Within r²SCAN, YInB2O6 in R-3 is found to have an energy spacing of the two uppermost valence bands of 0.21 eV.
Within r²SCAN, the 119Sn Mössbauer parameters of SnSc6As3P2 in C2/m is found to have an isomeric shift of Sn referred to CaSnO3 or SnO2 of 2.14 mm/s, a Sn quadrupole splitting of 1.34 mm/s, an electric field gradient (EFG) Vzz at tin nuclei of -14.3 ×10²¹ V/m² and an asymmetry parameter η of the Sn EFG tensor of 0.91.